{"formula": "Ti3Zn2In", "sg": "P4/mmm", "xc": "HSE06", "remark": "without LO-TO splitting", "highest optical phonon frequency at Γ [1/cm]": 232}